formula & symmetry & case & theory & result \\
\hline
MgZnO$_2$ & P3m1 & - & LDA & lowest optical phonon at the zone centre (negative if imaginary) 134.5 cm⁻¹; mean electronic relative permittivity 3.716; long-wavelength refractive index (mean over directions) 1.928 \\
Al$_4$P$_2$AsSb & Pmm2 & uniaxial strain ε = -1.5% along [001] & SevenNet-0 (machine-learned potential) & lowest optical phonon at the zone centre (negative if imaginary) 73.67 cm⁻¹ \\